Al7Pt3 (Im-3m) (-3% biaxial strain in the (110) plane) was studied in DFT-LDA, where its volumetric mass density equals 8.110 g/cm³, its nearest-neighbor distance averaged over all atoms equals 2.486 angstrom, its distance from platinum to the closest atom in its first coordination shell equals 2.473 angstrom, its maximum distance from Pt to its first-shell neighbors equals 2.761 angstrom and its ε⊥ (normal to the (110) plane) equals 2.965 %.